First-principles data

At the RPBE level, indium diffusion along the (10-11)[1-210] symmetric tilt grain boundary in hexagonal close-packed ruthenium (remark: the same calculation in r2SCAN missed its lab check) shows an E_seg relative to the most stable bulk Ru site (negative = bound) of -0.34 eV.